We ran r²SCAN on Y3Ir2Ga7 (space group Cmmm) and found that its interband ε2 (0.5 eV) is 45, its interband ε2 (0.75 eV) is 35, its interband ε2 (1 eV) is 30, its interband ε2 (1.25 eV) is 29, its interband ε2 (1.5 eV) is 24 and its interband ε2 (2 eV) is 21.
When SrMg2Cu2 (space group I4/mmm) is calculated with r²SCAN, the formation energy is 0.0 eV per atom.
When Y2InAl (space group Amm2) is calculated with r²SCAN, the plasma frequency is 3.15 eV, the rms Fermi velocity is 4.06 ×10⁵ m/s, the resistivity times mean free path is 21.2 ×10⁻¹⁶ Ω m², the lowest plasma frequency is 2.59 eV, the highest plasma frequency is 3.56 eV and the resistivity times mean free path along best axis is 16.3 ×10⁻¹⁶ Ω m².
We ran r²SCAN on Ni6Cu2Ga (space group P42/mnm) and found that its electrons per atom (filled shells, Ni 3d) is 8.9, its band centre from the Fermi level (filled shells, Ni 3d) is -1.85 eV, its electrons per atom (filled shells, Cu 3d) is 9.7, its band centre from the Fermi level (filled shells, Cu 3d) is -3.17 eV, its electrons per atom (filled shells, Ga 4s) is 1.3 and its band centre from the Fermi level (filled shells, Ga 4s) is -7.65 eV.
We ran r²SCAN on Fe2 Ga1 Ni1 (space group I4/mmm) and found that its reflectance (450 nm) is 50 %, its reflectance (550 nm) is 56 %, its reflectance (633 nm) is 60 % and its reflectance (650 nm) is 61 %.
We ran r²SCAN on the Mössbauer signal from 119Sn nuclei in C1 La5 Sn3 (space group P63/mcm) and found that its isomer shift against CaSnO3 or SnO2 (Sn) is 1.97 mm/s, its quadrupole splitting (Sn) is -1.39 mm/s, its field gradient Vzz (Sn) is 16.4 ×10²¹ V/m² and its field gradient's asymmetry (Sn) is 0.41.
We ran r2SCAN shifted to the HSE06 gap on Sr4N2Se (space group Cmcm) and found that its refractive index at long wavelengths is 2.44, its electronic permittivity is 5.93, its refractive index at 589 nm is 2.86, its birefringence at long wavelengths is 0.141, its birefringence at 589 nm is 0.426 and its onset of direct absorption at 1 per μm is 1.54 eV.
We ran r2SCAN+rVV10 on As2 F8 Pd1 (space group C2/m) and found that its elastic constant (C11) is 41.2 GPa, its elastic constant (C12) is 25.4 GPa, its elastic constant (C13) is 7.4 GPa, its elastic constant (C22) is 136 GPa, its elastic constant (C23) is 3.5 GPa and its elastic constant (C33) is 24.2 GPa.
We ran r²SCAN on α-Li7VN4 and found that its quadrupole coupling size (N) is 0.534 MHz and its highest NQR line (N) is 0.477 MHz.
We ran r²SCAN on Au1 In4 La1 (space group Cmcm) and found that its mean Bader charge (La) is 1.40 e, its mean Bader charge (Au) is -1.23 e and its mean Bader charge (In) is -0.04 e.
When Au1 Ge1 Si2 Sr2 (space group Fmmm) is calculated with r²SCAN, the colour CIELAB (L*) is 71, the colour CIELAB (a*) is -3, the colour CIELAB (b*) is -3 and the colour CIELAB (C*) is 4.
We ran r2SCAN shifted to the HSE06 gap on K1 O8 Se2 Y1 (space group C2/m) and found that its refractive index at long wavelengths is 1.61, its electronic permittivity is 2.60, its refractive index at 589 nm is 1.63, its birefringence at long wavelengths is 0.032, its birefringence at 589 nm is 0.033 and its Abbe number is 55.